Calculated properties

[B3LYP-D4/C-PCM] Si-H cleavage in SiH2(NH2)-H + HF2⁻ (aq) (model cluster of hydrogen-rich nitride or polysilazane), associative attack at 1 molar etchant, with 3 more water molecules included explicitly (remark: this method missed its lab check; probably overstates the barrier, as another protonated group would leave first): Gibbs free energy increase at 25 °C between the two points that define the ωB97M-V barrier = 86.5 kJ/mol
[B3LYP-D4/C-PCM] the aqueous oxidation of the Si-Si bond of SiH(SiH3)F-SiH3 (a cluster model of silicon) by H2O2 with HF, 3 further explicit waters, etchant at 1 mol/L, its parts already together, multistep oxidation (remark: this method missed its lab check): Gibbs free energy increase at 25 °C between the two points that define the ωB97M-V barrier = 73.8 kJ/mol
[B3LYP-D4/C-PCM] joint attack of aqueous H3PO4 and H3O⁺ on cluster-modeled low-k organosilicate (Si(CH3)(OH)2-OSi(OH)3) with Si-O bond rupture, extra explicit H2O: 3, etchant: 1 mol/L, preassociated, mechanism: associative (remark: this method missed its lab check): Gibbs free energy increase at 25 °C between the two points that define the ωB97M-V barrier = 63.5 kJ/mol
[B3LYP-D4/C-PCM] oxidation in aqueous solution of the Si-Si bond in SiH-Si at a corner atom of a ten-silicon-atom cage capped with H, mimicking a (111) face, by ClO⁻ ions, extra explicit H2O: 3, etchant: 1 mol/L, reaction type: multistep oxidation (remark: this method missed its lab check; only the oxidant's O transfer was searched, and its Cl transfer may be much faster): Gibbs free energy increase at 25 °C between the two points that define the ωB97M-V barrier = 58.4 kJ/mol